Computed values

crystal & symmetry & case & method & remark & maximum zone-center phonon frequency (no LO-TO splitting) [cm^-1] \\
\hline
Rh$_5$Pb & R32, No. 155 & - & HSE06 & without LO-TO splitting & 192 \\
HfTi$_2$S$_6$ & P$\bar{3}$1m, No. 162 & - & vdW-DF-cx & without LO-TO splitting & 348 \\
YAlOSe$_2$ & P4/nmm, No. 129 & - & r²SCAN & without LO-TO splitting & 537 \\
Ti$_4$WRu$_3$ & P4/mmm, No. 123 & in the unit cell of Ti$_4$WCo$_3$ & PBEsol & without LO-TO splitting & 414 \\
BaRaCaSO6 & F-43m & - & PET-MAD-S 1.6 (machine-learned potential) & without LO-TO splitting & 694 \\
HfNbN & Pmn2$_1$, No. 31 & - & MACE-MPA-0 (machine-learned potential) & without LO-TO splitting & 490 \\
Mg2HfTiO6 & R3 & +0.75% uniaxial strain along [0001] & r²SCAN & without LO-TO splitting & 771 \\
Ni$_2$AuGa & P4/mmm, No. 123 & - & PBEsol & without LO-TO splitting & 243 \\